* ordered Sc0.5Ga0.5N in R-3m, +2% uniaxial strain along [0001]: TM calculated band gap 1.46 eV
* CsCaLaCl6 in P312: GGA-PBEsol bulk modulus 12 GPa
* CaIr2SiPb in I4mm: PET-OMAD-S (machine-learned potential) volume 19.6 Å³ per atom
* LuNi2Si2 in I4/mmm, -1% uniaxial strain along [100]: DFT-LDA density of states within about 0.2 eV of the Fermi level 0.610 states/eV per atom